1. tungsten trioxide [P2_1/c, no. 14], interstitial nickel (Ni(i)), dopant-favourable growth limit, μ_Ni − μ_Ni(elemental) = -0.46 eV: r²SCAN with HSE06 band edges (remark: a lower state may be missing; not checked against measurements) formation energy with Fermi level at valence band top (charge +4) -6.76 eV, formation energy with Fermi level at valence band top (charge +3) -6.02 eV, formation energy with Fermi level at valence band top (charge +2) -4.52 eV, formation energy with Fermi level in mid gap -1.42 eV
2. TiSi [Pnma], In migration by the vacancy mechanism, on Si's site, paired with a vacancy of Si, axes b < c < a: RPBE on r²SCAN geometries (remark: not checked against measurements; activation energies built on it missed their lab check) migration barrier (along [100]) 3.08 eV, upper bound on the migration barrier (in all three dimensions) 3.38 eV, top of the highest hop in which the guest moves (above the lowest guest-vacancy pair) 2.54 eV
3. amorphous InGa3Zn2O8 with an amorphous Al2O3 overlayer, added O atom (bonded to 1 Ga at 1.89 Å, 1 Zn at 2.02 Å and 2 In at 2.20 to 2.36 Å; 6.4 Å into the amorphous InGa3Zn2O8 from the interface) at interstitial O (charge 0; 6.4 Å into the amorphous InGa3Zn2O8 from the interface) in a stack: hybrid DFT (HSE06) (remark: one small model of the interface; includes a wider rearrangement of the stack; atoms move off their sites) intrinsic-atomic-orbital (IAO) charge of O (ground state) -0.92 e
4. rhombohedral lanthanum aluminate [R-3c, no. 167], magnesium-silicon pair (Mg(Al)–Si(Al)), ground-state configuration in each charge state: hybrid DFT (HSE06) (remark: rough, as the host's stress is far from linear; not checked against measurements) change in formation energy at a hydrostatic volume change of -1.5% (charge 0) 42 meV, change in formation energy at a hydrostatic volume change of +1.5% (charge 0) -45 meV, change in formation energy at +2% biaxial strain in the (001) plane (charge 0) -119 meV, change in formation energy at -1% strain under uniaxial stress along [100] in the most favourable orientation (charge 0) 2 meV, change in formation energy at +1% strain under uniaxial stress along [100] in the most favourable orientation (charge 0) -15 meV
5. hydroxylated wurtzite ZnO(0001), with 5.6 bridging OH per nm², N atom (in C4H12GaN2; bonded to 2 C and Ga, and to Zn of the surface) of the adsorbed product of the step O-H* + Ga(NMe2)3 → O-Ga(NMe2)2* + HNMe2, coverage 0.92 per nm²: PBEsol ΔSCF on r²SCAN+rVV10 geometries (remark: its lab check passed, but had no case like this; the slab has an unscreened polarization field; the slab's own field lowers the top's lines by roughly 0.2 eV against the substrate's; the product may have lower forms) core-level N 1s binding energy (from the vacuum level of the adsorbate-free surface, calibrated to one measured line) 401.89 eV
6. bare anatase TiO2(101), reaction Ti(NMe2)3* → Ti(NMe2)2* + NMe2* (further dissociation; following Ti(NMe2)4 → Ti(NMe2)3* + NMe2*; the grafted Ti is bonded to three O of the surface), in-plane supercell area of 1.16 nm²: RPBE//r²SCAN+rVV10 (remark: not checked against measurements) reaction energy 1.29 eV, reaction energy (to the product, at the best site found) 0.09 eV
7. reaction MoH2(EtCp)2* → MoH2(EtCp)* + (EtCp)* on Mo(110) precovered with 1.7 (EtCp) per nm², in-plane cell area 1.75 nm²: rev-vdW-DF2 (remark: this method missed its lab check on clean surfaces' barriers; only an estimate, as no saddle converged) energy of the transition state relative to the gas-phase reactant -3.20 eV, energy of the transition state less that on the clean surface, both relative to the gas 1.21 eV
8. α-Al2O3(1-102) hydroxylated to 4.1 terminal OH and 4.1 bridging OH per nm², etch step *Al + *OH + HCl(g) + H2O(g) → *Al-Cl + H2O(g) + H2O(g) (HCl turning OH into H2O, with H2O as the proton's relay), simulation cell of 1.22 nm²: r²SCAN+rVV10 (remark: not checked against measurements; no saddle was found; the barrier from the intact adsorbed state is unknown; the path is probably at a poor site) activation barrier (from the start of the path) 0.00 eV
9. HZO [Pc, no. 7], aluminum-silicon pair (Al(Hf)–Si(Hf)), polar orthorhombic phase, Hf and Zr in alternate (001) planes, charge 0, spin 1/2, about C1 symmetry, nucleus: Hf with 7 O at 2.05 to 2.37 Å, 3.6 Å from the atom with the most spin: hybrid DFT (HSE06) (remark: a lower, rearranged state exists; the isotropic part lacks core polarization) principal ¹⁷⁷Hf hyperfine value (smallest in size) -5.78 MHz, principal ¹⁷⁷Hf hyperfine value (middle in size) -7.92 MHz, principal ¹⁷⁷Hf hyperfine value (largest in size) -7.94 MHz
10. (0001) face of β-Si3N4 carrying 6.0 Si–H and 6.0 NH per nm², etch step (*N)2(*NH)SiH + HCl(g) → (*N)2SiHCl···*NH2 (HCl adding across the Si-N back bond (to *NH)), simulation cell of 1.50 nm²: HSE06-D3(BJ)//r²SCAN+rVV10 with a CCSD(T) cluster correction (remark: not checked against measurements) adsorption energy before reaction (negative if bound) -0.32 eV
11. alpha-bismuth telluride, niobium incorporated on the bismuth sublattice (Nb(Bi)): hybrid DFT (HSE06) (remark: spin-orbit coupling matters here, and is left out; less sure for a partly filled d or f shell; a charge may not be stable; this method missed its lab check) transition level above valence band (+2/+1) 0.24 eV, transition level below conduction band (+2/+1) 0.62 eV, transition level above valence band (+1/0) 0.40 eV, transition level below conduction band (+1/0) 0.47 eV, transition level above valence band (0/-1) 0.81 eV, transition level below conduction band (0/-1) 0.05 eV
12. amorphous oxide with a metal composition of In:Ga:Zn = 1:4:1, O atom (bonded to 1 In, 1 Ga and 2 Zn; 3.69 Å from the defect) at interstitial H (charge -1; as H on metal; nearest metals Ga at 1.7 Å, Ga at 1.8 Å, Ga at 2.7 Å, Ga at 2.9 Å and Zn at 3.2 Å): LAK on r²SCAN geometries (remark: such values missed their lab check; a learned potential made the glass; usually not the lowest form at this charge) quadrupole coupling C_Q of ¹⁷O 2.90 MHz